## amorphous ternary oxide containing indium and gallium in a mole ratio of 1 to 2, O atom (bonded to 2 In and 2 Ga; to 1 In and 2 Ga without the defect; 3.57 Å from the defect) at an O vacancy with one H 3.6 Å away (charge -1; as H on metal; the missing O was bonded to 1 In and 2 Ga; the metals nearest to the vacant site are In at 1.5 Å, Ga at 1.7 Å, In at 2.5 Å, Ga at 3.0 Å and Ga at 3.3 Å)
r2SCAN meta-GGA results
remark: such values missed their lab check; a learned potential made the glass; metals trap two of the electrons, and in HSE06 such forms are almost never as stable as charge +1
electric quadrupole coupling constant C_Q of the O-17 nucleus: 2.36 MHz
η (EFG): 0.49

## amorphous 1:4:1 indium-gallium-zinc oxide, O atom (bonded to 3 Ga; 3.21 Å from the defect) at an O vacancy (charge 0; the missing O was bonded to 1 In, 2 Ga and 1 Zn; nearest metals Ga at 1.5 Å, Zn at 1.7 Å, Ga at 2.3 Å, In at 2.3 Å and Ga at 3.5 Å)
HSE06 on r2SCAN geometries results
remark: such values missed their lab check; a learned potential made the glass
electric quadrupole coupling constant C_Q of the O-17 nucleus: 6.37 MHz

## amorphous 3:2:1 indium-gallium-zinc oxide, O atom (bonded to 2 In and 1 Ga at 1.88 to 2.10 Å), quenched sample no. 8, free of defects
LAK on r2SCAN geometries results
remark: such values missed their lab check; a learned potential made the glass
electric quadrupole coupling constant C_Q of the O-17 nucleus: 3.39 MHz

## amorphous ternary oxide containing indium and gallium in a mole ratio of 2 to 1, O atom (bonded to 4 In; 2.83 Å from the defect) at an O vacancy (charge 0; the missing O was bonded to 2 In and 2 Ga; nearest metals Ga at 1.6 Å, Ga at 1.7 Å, In at 2.6 Å, In at 2.8 Å and Ga at 3.4 Å)
HSE06 on r2SCAN geometries results
remark: such values missed their lab check; a learned potential made the glass; includes a lasting rearrangement of the glass
electric quadrupole coupling constant C_Q of the O-17 nucleus: 3.56 MHz